First-principles data

We ran r²SCAN on Ge6Nb (I222) and found that its magnetization M is 0.00 μB/atom. When AsLiSe4Zn (I-4) is calculated with HSEsol, the magnetization M is 0.00 μB/atom. We ran r²SCAN on AlB2 (aluminum diboride) (P6/mmm) and found that its magnetization M is 0.00 μB/atom. When P4Ru3Y (P-1) is calculated with r²SCAN+rVV10, the magnetization M is 0.00 μB/atom. When Ir5Sc2Ta3 (Pmma) is calculated with r²SCAN, the magnetization M is 0.00 μB/atom. We ran r²SCAN on HfSi3 (Cmcm) and found that its magnetization M is 0.00 μB/atom. We ran r²SCAN+rVV10 on 1T-zirconium(IV) sulfide and found that its magnetization M is 0.00 μB/atom. We ran r²SCAN on AgCa3O4 (Pm-3m) and found that its magnetization M is 0.00 μB/atom. When In2MgN4Si (Pna21) is calculated with r²SCAN, the magnetization M is 0.00 μB/atom. When PtSiS (Pca21) is calculated with r²SCAN, the magnetization M is 0.00 μB/atom. When IrO5P2 (Cmcm) is calculated with r²SCAN+rVV10, the magnetization M is 0.00 μB/atom. We ran r²SCAN on RhTaZn (P4/mmm) and found that its magnetization M is 0.00 μB/atom.